Computed values

With HSE06, we obtain for a PtCu6(10-11) slab (R-3m, no. 166) (6.9 Å film) (remark: doubtful: it includes the strain energy of another functional's geometry) a surface energy σ of 1.45 J m⁻².
Calculations on a (0001) thin film of CrCo3 (about 8 Å thick, with Ni for the outermost Co) with PBEsol (remark: doubtful) yield an electronic density of states near the Fermi level (within about 0.2 eV) of 1.315 states/eV per atom, a spin polarization near the Fermi level of -4.91 % and a highest spin moment of any atom of 1.400 μ_B.